Crystal, Space group, Case, Method, Remark, Result
"hydroxylated m-HfO2(-111) (2.3 terminal OH nm⁻², 2.3 bridging OH nm⁻²)", -, "reaction O-Hf(NEtMe)3* → O-Hf(NEtMe)(NMeCHMe)* + HNEtMe (hydrogen transfer between ligands; following O-H* + Hf(NEtMe)4 → O-Hf(NEtMe)3* + HNEtMe; the grafted Hf is bonded to two O of the surface), 1.31 nm² simulation cell", r²SCAN+rVV10, -, Bader partial charge of the reacting hafnium atom at the transition state 2.47 e; Bader partial charge of the reacting carbon atom at the transition state -0.03 e; Bader partial charge of the reacting hydrogen atom at the transition state 0.29 e; Bader partial charge of the reacting nitrogen atom at the transition state -1.23 e
bimolecular gas-phase exchange PtCl2(CO)2 + Zn(C2H5)2 → Pt(C2H5)Cl(CO)2 + Zn(C2H5)Cl, -, -, ωB97M-V//ωB97X-D3(BJ), not checked against measurements, "ΔH_r(T = 298 K) -111.7 kJ/mol; ΔG_rxn (100 °C, 1 bar) -111.6 kJ/mol; ΔG_rxn (200 °C, 1 bar) -111.5 kJ/mol; ΔG_rxn (300 °C, 1 bar) -111.4 kJ/mol; ΔG_rxn (400 °C, 1 bar) -111.2 kJ/mol"
gaseous ZrF4(AsH3), -, name: (arsine)tetrafluorozirconium, binary-encounter-Bethe (BEB) theory on Hartree-Fock orbitals with an ωB97M-V threshold, not checked against measurements; Hartree-Fock's electronic state may differ from DFT's, total electron ionization (EI) cross-section maximum 11.1 Å²; electron energy at the peak of the ionisation cross section 98 eV
Nb, Im-3m, "Nb vacancy at the (112) coherent twin boundary, after a lateral shift from the ideal structure", RPBE on r²SCAN geometries, not checked against measurements, "E_seg at the site nearest the fault plane, negative for binding -0.121 eV; minimum segregation energy among sites near the fault, negative if attractive -0.322 eV"
Si/Ti-terminated (0001) face of Ti5Si3 with one carbon atom substituted at a top-layer silicon site, -, -, BEEF-vdW on rescaled rev-vdW-DF2 geometries, the same calculation in rev-vdW-DF2 missed its lab check on pure metals, "substitutional incorporation energy (C supplied by gaseous CH4 minus 2 H2, displaced Si going to crystalline Si) 1.74 eV; impurity segregation energy, E(this site) − E(same site type 5.1 Å deep) -1.35 eV"
bare Ru(0001) slab, -, "reaction [C4H9S]* + Ti(NMe2)4 → NMe2* + [C4H9S]Ti(NMe2)3 (Ti(NMe2)4 = tetrakis(dimethylamido)titanium) at a full inhibitor layer of butanethiol (bound by BuSH → C4H9S* + ½ H2; 5.7 per nm²), in-plane cell area 1.57 nm², pressure of the gas 10 Pa", transition-state theory on r²SCAN+rVV10, "not checked against measurements; a structure isn't fully relaxed; a surface atom is drawn up, over an unknown barrier; an inhibitor lifts off the surface, over an unknown barrier; from a constrained structure, not a true saddle; the final products' energy is unknown; with estimated vibrations", "log10(net TOF / s⁻¹) at 150 °C, without competing reactions -81.2; log10(net TOF / s⁻¹) at 250 °C, without competing reactions -67.0; log10(net TOF / s⁻¹) at 350 °C, without competing reactions -57.3"
free-standing rutile (P42/mnm) TiO2(101) slab with 6 cation layers, -, "(2×1) surface cell of 50 Å², 2 NH3 adsorbed per side", one-shot HSE06 on r²SCAN+rVV10 orbitals and geometries, this method missed its lab check; sensitive to the arrangement of H; the k-mesh can miss a band edge, depth of the bulk valence band maximum below the average of the two surface vacuum levels 5.31 eV
single Bi atom on freestanding monolayer h-BN with a divacancy, -, -, HSE06+rVV10 on r²SCAN+rVV10 geometries, the same calculation in r2SCAN+rVV10 missed its lab check, "binding energy at the most stable site, relative to the free atom (positive = bound) 5.24 eV; penetration transition-state energy vs. free atom -2.67 eV; most favorable site energy, adatom on the perfect sheet as reference -5.05 eV; energy difference between the penetration transition state and an adatom on the pristine sheet, positive if the transition state is higher -2.48 eV"
gas-phase reaction TaHF4 → TaF4 + H, -, -, CCSD(T)//PBE0-D3(BJ), not checked against measurements, bond-breaking enthalpy at 298 K 290.1 kJ/mol
the gas-phase ion-pair formation e⁻ + MoCl3(NH2) → MoCl2(NH2)⁺ + Cl⁻ + e⁻, -, -, CCSD(T)//ωB97X-D3(BJ), not checked against measurements, reaction threshold energy from thermochemistry at 0 K 8.07 eV
bare AlAs(110), -, "reaction In(CH3)3(g) → In(CH3)2* + CH3* (dissociative adsorption; In(CH3)2 goes to the As atom and CH3 to the Al atom) at two bonded surface atoms (bare Al and bare As), 1.36 nm² simulation cell", r²SCAN+rVV10, -, "r(In-As), bond formed, in the product geometry 2.64 Å; r(C-Al), bond formed, in the product geometry 1.96 Å"
amorphous SiO2 with one OH group per six Si atoms (Si36O75H6 model), -, "one H2 molecule, at one cell's bottleneck, in a ring of 9 Si and 9 O atoms, centred 1.98 Å from the nearest atom of the undisturbed glass, closest contact H to H 2.04 Å, at the transition state", r²SCAN+rVV10, the glass is a bond-switching model, QTAIM charge of the molecule 0.01 e; intramolecular bond distance 0.737 Å; largest single-atom displacement of the glass network 0.25 Å; ΔE_strain of the amorphous host 0.12 eV
Ti(CH3CH(CH3)OH)(CH3CH(CH3)O)3(NH2) adsorbed on N/Ti-terminated TiN(100), -, -, rev-vdW-DF2, -, minimum adsorbate–surface Ti–N distance 1.95 Å; nearest-neighbor distance from adsorbate Ti to surface Ti 2.91 Å; minimum adsorbate–surface O–Ti distance 2.08 Å; minimum adsorbate–surface N–Ti distance 2.23 Å; longest C-C bond length in the adsorbate 1.53 Å; longest Ti-O bond length in the adsorbate 2.43 Å
"amorphous multicomponent oxide with In, Ga and Zn cations in a mole ratio of 5:1:6", -, "O atom (bonded to 1 In and 3 Zn; 3.54 Å from the defect) at an O vacancy (charge +2; the missing O was bonded to 2 In and 1 Zn; nearest metals Zn at 2.1 Å, In at 2.4 Å, In at 2.4 Å, Zn at 3.0 Å and In at 3.3 Å)", r²SCAN, "such values missed their lab check; a learned potential made the glass; includes a lasting rearrangement of the glass; the sign means little, as η is near 1", ¹⁷O quadrupolar coupling constant C_Q -2.17 MHz; quadrupole asymmetry parameter η 0.92
clean RuAl(110) surface, -, "Hf atom (in Cl3Hf; bonded to 3 Cl, and to 2 Ru and Al of the surface) of reacted HfCl4 (split into Cl3Hf (on Al and Ru) and Cl (on Al and Ru)), adsorbed at an areal density of 1.00/nm²", RPBE ΔSCF on r²SCAN+rVV10 geometries, "its lab check passed, but had no case like this; its calibration, in a metal, may not carry over; other products may be lower; less sure for a transition metal in a compound", "Hf 4f7/2 BE (vs. E_F, one-point calibration to experiment) 15.45 eV"
gaseous SbO(OH)2⁺, -, "singlet, rearranged, cation of: dihydroxooxoantimony", ωB97X-D3(BJ), -, ZPE 0.847 eV; lowest harmonic vibrational wavenumber 151 cm^-1; maximum harmonic wavenumber ν̃_max 3800 cm^-1